Computed values

Within HISS, In3GaN4 (space group R-3m) is found to have a volume of 11 Å^3/atom.